Calculated properties

Experimentally, AgAlS2 (I-42d) has a band gap of 3.13 eV (chalcopyrite). With DD-RSH-CAM with spin-orbit coupling, we obtain for chalcopyrite silver aluminum sulfide a computed energy band gap of 3.87 eV. Calculations on ZrTlRbSe3 in No. 11 with r2SCAN+rVV10 yield a computed energy band gap of 1.11 eV. With r2SCAN, we obtain for a NaCl-type thorium monophosphide(1 0 0) slab (remark: on (100), next to Th) a dissociation barrier of adsorbed H2 (r2SCAN) of 1.20 eV, a r2SCAN activation energy for H2 dissociation from the gas phase of 1.064 eV, a r²SCAN co-adsorption energy of adjacent H2 fragments of 0.74 eV and an E_TS(H2 dissociation, r²SCAN) of 1.06 eV. Calculations on Cs4HfSe4 in I-42m with r2SCAN+rVV10 yield a bulk modulus K of 18 GPa. With HSE06, we obtain for LaRbSe2 in No. 166 a computed energy band gap of 3.01 eV. Calculations on Ag3SbO4 in No. 91 with HSE06 yield a formation energy per atom of -0.64 eV per atom. With r2SCAN, we obtain for Ni15O16 in C2/m a formation energy per atom of -1.13 eV per atom. With r2SCAN, we obtain for a NbTaCu6Se8(1 0 0) slab in No. 216 an E_surf of 0.45 J/m².